DFT results

Formula	Space group	Functional	Remark	Site magnetic moment (max.) [Bohr magnetons]	Saturation magnetization [T]	Ferromagnetic stabilization energy relative to the lowest competing magnetic order [meV per magnetic atom]
HoMnPS	P21/m	r2SCAN+rVV10	4f moments left out	4.01	0.00	-236